{"formula": "intralayer S interstitial in free-standing monolayer 2H-WS₂", "xc": "rev-vdW-DF2", "remark": "the same atoms are lower as another defect; not checked against measurements", "neutral formation energy referenced to α-S [eV]": 6.48, "formation energy in charge state 0 with the chemical potentials at the W-rich limit [eV]": 7.72, "formation energy in charge state 0 with the chemical potentials at the S-rich limit [eV]": 6.48}
{"formula": "free-standing 2H-MoS₂ monolayer with Nb at the Mo site", "xc": "DFT-HSE06", "remark": "a lower bound, as the guest's own compounds aren't counted; not checked against measurements", "E^f(q = 0) at the Mo-rich limit, Nb chemical potential set by bulk bcc Nb [eV]": -0.33, "E^f(q = 0) at the S-rich limit, Nb chemical potential set by bulk bcc Nb [eV]": -3.25}
{"formula": "free-standing 2H-WSe₂ monolayer with Hf at the W site", "xc": "DFT-HSE06", "remark": "not checked against measurements", "neutral defect formation energy referenced to hcp Hf and bcc W [eV]": -0.79}
{"formula": "Se vacancy (V_Se) in an unsupported 1T-PtSe₂ monolayer", "xc": "rev-vdW-DF2", "remark": "depends on the cell's size; not checked against measurements", "charge-neutral formation energy relative to the elemental solid of Se [eV]": 1.83, "formation energy in charge state 0 with the chemical potentials at the Pt-rich limit [eV]": 1.39, "formation energy in charge state 0 with the chemical potentials at the Se-rich limit [eV]": 1.83}